Calculated properties

Sn substituting for Ga (site 4 of 6) in Ga₃AlN₃As (Pm) (1/12 substitution) was studied in DFT-HSE06, where its average DOS within approximately ±0.4 eV of the Fermi level equals 0.040 states/eV per atom.